Calculated properties

Within HSE06@PBE, BaAl2ZrO6 (space group P4/mmm) is found to have a calculated lowest direct band-gap energy E<sub>dir</sub> of 4.084 eV.

Within HSE06@PBE, SnGe<sub>2</sub>STe<sub>2</sub> (space group Cm, monoclinic) is found to have a calculated lowest direct band-gap energy E<sub>dir</sub> of 0.920 eV.